DFT results

r2SCAN predicts that a Zn atom (bonded to 4 O; 3.54 Å from the defect) at interstitial H (charge +1; as a hydroxyl; nearest metals Ga at 2.3 Å, Zn at 2.6 Å, Zn at 2.8 Å, Ga at 3.3 Å and In at 3.5 Å) in low-density a-InGaZnO4 model with ρ = 5.24 g·cm⁻³ (remark: not checked against measurements; a learned potential made the glass; without the cell's charged background, about 0.2 eV higher per unit of positive charge; with the core hole its sign may differ) has an initial-state Zn 1s core-level binding energy shift relative to the Zn average in the defect-free film of -0.19 eV and a Zn 1s binding energy shift in the initial-state approximation, relative to the same atom without the defect of -0.11 eV.